Calculated properties

1. 2H-gallium monophosphide, copper incorporated on the gallium sublattice, substitution level 1/18: LDA (remark: doubtful: it includes the strain energy of another functional's geometry) substitution energy 1.66 eV
2. MgCdZn2S4 (I-42m, tetragonal), copper incorporated on the zinc sublattice, substitution level 1/8: HSE06 (remark: doubtful: it includes the strain energy of another functional's geometry) substitution energy 2.37 eV
3. Pd6BBi2 (Fm-3m, cubic), tin incorporated on the bismuth sublattice, substitution level 1/8: r²SCAN (remark: doubtful) substitution energy -0.86 eV
4. SrAu10Al2 (P-1), Pt substituting for Au (next to 2 Al, 7 Au and 1 Sr), 1 in 20: MACE-MPA-0 (machine-learned potential) substitution energy -0.24 eV
5. Ti2Rh (I4/mmm, tetragonal), magnesium incorporated on the rhodium sublattice, substitution level 1/9: SG4 substitution energy 2.63 eV
6. GeBiTe3 (P-31m), P substituting for Te, 1 in 18: vdW-DF-cx (remark: doubtful: it includes the strain energy of another functional's geometry) substitution energy 1.08 eV
7. AgCd2AlTe4 (I-42m, tetragonal), antimony incorporated on the tellurium sublattice, substitution level 1/16: r²SCAN substitution energy 1.64 eV
8. tetragonal strontium titanium trioxide (I4/mcm, tetragonal), tantalum incorporated on the strontium sublattice, substitution level 1/8: r2SCAN+rVV10 substitution energy 6.29 eV
9. ordered Zr0.5Ti0.5Se2 (P2/m, monoclinic), tungsten incorporated on the titanium sublattice, substitution level 1/4: MACE-MPA-0 (machine-learned potential) (remark: doubtful: it includes the strain energy of another functional's geometry) substitution energy 2.57 eV
10. V6RhPt (Pm-3), Co substituting for Rh, 1 in 4: MS0 (remark: doubtful: it includes the strain energy of another functional's geometry) substitution energy 0.91 eV
11. CrB-type scandium monosilicide, sodium incorporated on the scandium sublattice, substitution level 1/14: SG4 (remark: doubtful: it includes the strain energy of another functional's geometry) substitution energy 2.72 eV
12. MgHgZn2Se4 (I-42m, tetragonal), silver incorporated on the zinc sublattice, substitution level 1/8: r²SCAN substitution energy 2.14 eV
13. γ2-Mn5Al8 (R3m, rhombohedral), ruthenium incorporated on the aluminum sublattice (next to 8 Al and 3 Mn), substitution level 1/16: PET-OMat-S (machine-learned potential) substitution energy -0.51 eV
14. Ga4NAs2Sb (I-4, tetragonal), oxygen incorporated on the nitrogen sublattice, substitution level 1/4: SevenNet-0+D3(BJ) (machine-learned potential) substitution energy -2.18 eV
15. ordered PbSe0.5Te0.5 (Pm, monoclinic), arsenic incorporated on the tellurium sublattice (site 2 of 3), substitution level 1/6: HSE06 (remark: doubtful: it includes the strain energy of another functional's geometry) substitution energy 1.43 eV
16. Al7N2As5 (Cm, monoclinic), tellurium incorporated on the arsenic sublattice (site 3 of 3), substitution level 1/10: HSE06 (remark: doubtful: it includes the strain energy of another functional's geometry) substitution energy 0.78 eV